A neutral vacancy on the Ni sublattice (V_Ni) (next to 6 Cu and 6 Ni) in Ni3AgCu4 (Pmm2, orthorhombic) (32-atom host supercell) was studied in r2SCAN meta-GGA, where its density of states N(E) averaged over approximately E_F ± 0.4 eV equals 0.788 states/eV per atom, its degree of spin polarisation around E_F equals -43.86 % and its max. atomic spin moment m_s equals 0.574 Bohr magnetons.